Simulation summary

| Formula | Case | Functional | Remark | d_avg of the bonds involved in the stretching mode [Å] |
|---|---|---|---|---|
| α-cristobalite SiO2(101) with 4.9 single silanols per nm² | band of the O-H stretch of OH bonded to Si (the higher in wavenumber of 2 such; one mode per cell) at the reacting site after the step O-SiMe3* + Al2Me6 → O-Al2Me5* + SiMe4 (earlier: SiMe3(NMe2) binds at O-H and loses NMe2 as HNMe2), 1.6 nm² cell | rev-vdW-DF2 | the product may have lower forms | 0.970 |